First-principles data

Within r²SCAN, Mg2Ni3Si (space group P63/mmc, no. 194) is found to have a real part of the dielectric constant at a wavelength of 633 nm of -8.7 and an imaginary part of the dielectric constant at a wavelength of 633 nm of 16.